First-principles data

Compound	Space group	Theory	Bulk modulus [GPa]
Cu4Ti3O8	P2/m, no. 10	r²SCAN	128